First-principles data

Crystal  System  Functional  Result
dication [Ce(C7H5O2)(H2O)7]²⁺ in water  capped square antiprismatic, doublet, ligand bound by 2 carboxyl O; ligand, in any protonation state: benzoate  ωB97M-V/SMD//B3LYP-D4 with no outer waters  IAO net charge q(Ce) 1.47 e; intrinsic atomic orbital charge on the benzoate ligand -0.59 e; average H2O ligand charge (IAO) 0.16 e; net atomic charge of the most positive H from IAO population analysis 0.429 e; electron spin population at the cerium centre 1.01
aqueous [Ce(C3H2O4)(OH)(H2O)4]⁺  distorted pentagonal bipyramidal, singlet, ligand bound by 2 carboxyl O; ligand, in any protonation state: malonate  ωB97M-V/SMD//B3LYP-D4 with no outer waters  IAO net charge q(Ce) 1.47 e; total IAO charge on the malonate ligand -1.08 e; net charge of the coordinated OH group in the intrinsic atomic orbital basis -0.21 e; average H2O ligand charge (IAO) 0.21 e; net atomic charge of the most positive H from IAO population analysis 0.437 e